Simulation summary

formula, symmetry, functional, average electron effective mass [m_e]
ordered ZnS0.875Se0.125, P3m1, PBE, 0.17